crystal; space group; system; method; remark; result
C–Te pair (neutral atoms, isolated); -; lowest electronic state found, head-on collision, by centre-of-mass energy; scalar-relativistic CCSD(T); not checked against measurements; "distance of closest approach at 1000 eV 0.434 Å; distance of closest approach at 3000 eV 0.2747 Å"
Mo3Si; Pm-3n, cubic; random substitution of molybdenum by silicon, 6.2 per 100 lattice sites, or 8% of the Mo sites, atoms at rest, averaged over directions; LDA + Kubo-Greenwood on PBEsol geometries; not checked against measurements; "residual resistivity ρ0 75.6 μΩ-cm; specific residual resistivity of the defects ρ0/c 12 μΩ cm per % of sites"
monoclinic HfO2, space group P21/c, with Sn substituted on 6.25% of the cation sublattice; -; clamped to the polar phase's (001) plane at -2% biaxial strain, in its own lowest orientation, one quasi-random Hf30Sn2O64 cell; r2SCAN+rVV10; not checked against measurements; "shortest lattice parameter of the pseudocubic cell 4.915 Å; middle pseudocubic lattice parameter 5.130 Å; longest pseudocubic lattice constant 5.334 Å"
gas-phase dissociative ionization e⁻ + WOF4(OMe2) → WOF4⁺ + Me2O + 2 e⁻; -; -; r2SCAN-D4//ωB97X-D3(BJ); not checked against measurements; Eth (thermochemical, 0 K) 13.42 eV